Computed values

DFT-PBEsol predicts that wurtzite GaN co-doped with Zn (16.7% of cation sites) and Ge (16.7% of cation sites) (stress-free, one quasi-random Ga32Zn8Ge8N48 cell) (remark: not checked against measurements) has a longitudinal wave velocity along the c axis at constant electric displacement of 7.75 km/s.
r2SCAN+rVV10 predicts that wurtzite AlN alloyed with Y at 8.33% of the cation sites ((0001) film at +2% biaxial strain, one quasi-random Al44Y4N48 cell) (remark: not checked against measurements) has a longitudinal wave velocity along the c axis at constant electric displacement of 9.80 km/s.
DFT-HSE06 predicts that wurtzite AlN with Zn on 12.5% of the cation sites and Zr on 12.5% of the cation sites (stress-free, one quasi-random Al36Zn6Zr6N48 cell) has a longitudinal wave velocity along the c axis at constant electric displacement of 8.75 km/s.
DFT (LDA) gives Ga-doped wurtzite ZnO with Ga on 4.17% of cation sites and charge-compensating vacancies on 2.08% of cation sites (stress-free, one quasi-random Zn45Ga2O48 cell) (remark: not checked against measurements) a longitudinal wave velocity along the c axis at constant electric displacement of 6.38 km/s.
r2SCAN+rVV10 predicts that Hf-doped wurtzite Al0.75Sc0.25N with Hf on 12.5% of cation sites and charge-compensating vacancies on 4.17% of cation sites (stress-free, one quasi-random Al28Sc12Hf6N48 cell) has a longitudinal wave velocity along the c axis at constant electric displacement of 7.53 km/s.
DFT-PBEsol gives cation-deficient wurtzite Al0.67Sc0.33N with 4.17% of cation sites vacant to compensate O on 12.5% of anion sites (stress-free, one quasi-random Al30Sc16N42O6 cell) a longitudinal wave velocity along the c axis at constant electric displacement of 8.15 km/s.
DFT (LDA) predicts that wurtzite AlN with Ga on 33.3% of the cation sites (stress-free, one quasi-random Al32Ga16N48 cell) has a longitudinal wave velocity along the c axis at constant electric displacement of 9.72 km/s.
DFT-r2SCAN gives wurtzite GaN alloyed with Y at 16.7% of the cation sites ((0001) film at +2% biaxial strain, one quasi-random Ga40Y8N48 cell) (remark: not checked against measurements) a longitudinal wave velocity along the c axis at constant electric displacement of 6.98 km/s.
DFT-HSE06 predicts that wurtzite BeO alloyed with Zn at 4.17% of the cation sites (stress-free, one quasi-random Be46Zn2O48 cell) (remark: not checked against measurements) has a longitudinal wave velocity along the c axis at constant electric displacement of 12.12 km/s.
DFT (LDA) gives wurtzite AlN co-doped with Mg (8.33% of cation sites) and Hf (8.33% of cation sites) ((0001) film at -1% biaxial strain, one quasi-random Al40Mg4Hf4N48 cell) (remark: not checked against measurements) a longitudinal wave velocity along the c axis at constant electric displacement of 9.18 km/s.
DFT (LDA) predicts that wurtzite GaN alloyed with Sc at 16.7% of the cation sites ((0001) film at -3% biaxial strain, one quasi-random Ga40Sc8N48 cell) (remark: not checked against measurements) has a longitudinal wave velocity along the c axis at constant electric displacement of 8.07 km/s.
DFT-PBEsol gives wurtzite AlN with Ga on 4.17% of the cation sites and Lu on 4.17% of the cation sites (stress-free, one quasi-random Al44Ga2Lu2N48 cell) a longitudinal wave velocity along the c axis at constant electric displacement of 9.74 km/s.